Simulation summary

Rb2CuVBr6 (P-3m1) was studied in r2SCAN meta-GGA, where its Curie temperature equals 20 K, its mean field temperature equals 28 K and its Curie Weiss temperature equals 28 K.
Within r2SCAN meta-GGA, AgIn2Sr8 (C2/m, #12) is found to have a states at the Fermi level per eV per atom of its element (Sr 4d) of 0.45, a states at the Fermi level per eV per atom of its element (Ag 4d) of 0.012, a states at the Fermi level per eV per atom of its element (In 5s) of 0.010 and a states at the Fermi level per eV per atom of its element (In 5p) of 0.53.
tellurium trioxide (TeO3) (P6_322, #182) was studied in r2SCAN meta-GGA, where its rms displacement along one axis at 298 K (Te) equals 0.047 Å and its rms displacement along one axis at 298 K (O) equals 0.070 Å.
V_O in Ca4NiO6 (R-3c, #167) was studied in r²SCAN with HSE06 band edges, where its zero phonon line (hole capture at charge 0) equals 1.80 eV, its relaxation energy (hole capture at charge 0) equals 0.85 eV, its mean phonon energy (hole capture at charge 0) equals 33 meV, its lower bound on the Huang Rhys factor (hole capture at charge 0) equals 25.5, its classical barrier to nonradiative capture (hole capture at charge 0) equals 0.27 eV and its emission peak if radiative (hole capture at charge 0) equals 0.95 eV.
Within DD-RSH-CAM, Ge_As in lanthanum diarsenide (LaAs2) (P2_1/c, #14) (4e site (0.28, 0.62, 0.45)) is found to have a transition level above valence band (0/-1) of 0.07 eV and a transition level below conduction band (0/-1) of 0.18 eV.
Bi2O6SnSr (R3, #146) was studied in r2SCAN meta-GGA, where its electron polaron mass equals 2.7 m_e.
Within r²SCAN + spin-orbit coupling, Cl5RbTl2V (Immm, #71) is found to have a magnetic anisotropy constant of 0.0046 MJ/m³ and a magnetic anisotropy energy of 0.0075 meV per magnetic atom.
Within r2SCAN meta-GGA, the 193Ir Mössbauer spectrum of CrFe14Ir (Cmmm, #65) is found to have a quadrupole splitting (Ir) of 2.54 mm/s, a field gradient Vzz (Ir) of 16.3 ×10²¹ V/m² and a field gradient's asymmetry (Ir) of 0.24.
Within r2SCAN meta-GGA, B2CaIrRu (I-4m2, #119) is found to have a field gradient Vzz (Ir) of 41.5 ×10²¹ V/m², a field gradient's asymmetry (Ir) of 0.00, a quadrupole coupling size (Ir) of 819 MHz and a highest NQR line (Ir) of 409 MHz.
Fe5Al4Si (P4/mmm) was studied in r2SCAN meta-GGA, where its states at the Fermi level equals 0.39 per eV per atom.
Within r2SCAN meta-GGA, Cu3PtY2 (Pmm2, #25) is found to have a field gradient Vzz (Pt) of 22.8 ×10²¹ V/m² and a field gradient's asymmetry (Pt) of 0.17.
Within r²SCAN+rVV10 with HSE06 band edges, the orthorhombic In4Se3(100)/rhombohedral GeSb2Te4(0001) heterointerface (remark: this method missed its lab check) is found to have a valence offset (film less substrate) of 0.11 eV and a conduction offset (film less substrate) of 0.60 eV.
Electrons in B3Ru2 (P6_3/mmc, #194) was studied in r²SCAN + spin-orbit coupling (remark: The undoped crystal's own electrons and holes change the coefficient by 10 μV/K or more up to 10²¹ per cm³ at 300 K, up to 10²¹ at 600 K and up to 10²¹ at 900 K, and the second set's often at heavier doping and lower temperature too. Those values, of which some even have their sign reversed, hang on the overlap, and on giving electrons and holes the same relaxation time. r2SCAN can close a real gap), where its Seebeck coefficient at 600 K (doping 1e+18 per cm³) equals 4 μV/K, its Seebeck coefficient at 600 K (doping 1e+19 per cm³) equals 4 μV/K and its Seebeck coefficient at 600 K (doping 1e+20 per cm³) equals 4 μV/K.
Within GW (G₀W₀@r²SCAN), half-Heusler HfRhSb is found to have a theoretical band gap of 1.39 eV.
Within LAK, AgSe2Tl (P-31m, #162) is found to have a net magnetic moment of 0.00 μB per atom.
As_Ti in PZT 50/50 (Pb2ZrTiO6) (R3m, #160) (growth conditions giving the lowest defect formation energy) was studied in r²SCAN with HSE06 band edges, where its formation energy with Fermi level at valence band top (charge +1) equals -0.92 eV.
Pt6AgAuB2 (P6/mmm) was studied in r2SCAN meta-GGA, where its quadrupole coupling size (Au) equals 75.7 MHz, its highest NQR line (Au) equals 37.9 MHz, its field gradient Vzz (B) equals -0.30 ×10²¹ V/m², its quadrupole coupling size (B) equals 0.297 MHz and its highest NQR line (B) equals 0.149 MHz.
Within r²SCAN with HSE06 band edges, Al_Sn in ordered inverse spinel zinc orthostannate (P4_122, #91) is found to have a transition level above valence band (+1/0) of 0.59 eV.
Holes in β-strontium hafnium sulfide was studied in HSE06 + spin-orbit coupling, where its highest power factor over relaxation time (with a coefficient of at least 100 microvolt per K, 600 K) equals 16 ×10¹⁰ W/(m K² s).
B2Co5Hf2Zn (P4/mbm, #127) was studied in r²SCAN + spin-orbit coupling, where its magnetic anisotropy constant equals 0.33 MJ/m³ and its magnetic anisotropy energy equals 0.058 meV per magnetic atom.
cubic GeTe(110) on an orthorhombic LaInO3(001) substrate was studied in r²SCAN+rVV10, where its interface dipole equals 0.89 eV.
tetragonal lead titanate (structure relaxed at the r²SCAN level) was studied in G₀W₀@PBE, where its theoretical least direct gap equals 4.12 eV.
Within r2SCAN meta-GGA, stannite Cu2HgSnSe4 (I-42m) is found to have a quadrupole coupling size (Hg) of 11.4 MHz and a highest NQR line (Hg) of 5.72 MHz.
Within r2SCAN meta-GGA, CeMg12 (I4/mmm) is found to have an electrons outside the atoms per formula unit of 8.09.